bixbyite indium sesquioxide in Ia-3, Rh_In defect, charge +2, spin 1, on the In site with 6 O at a mean 2.18 Å, about Ci symmetry, nucleus: In with 6 O at 2.10 to 2.27 Å, 3.87 Å from the atom with the most spin, mean of 2 alike; PBEsol on HSE06 geometries (remark: the isotropic part lacks core polarization); isotropic ¹¹⁵In hyperfine coupling a: -10.8 MHz; axial ¹¹⁵In hyperfine coupling b (A∥ = a + 2b): 1.26 MHz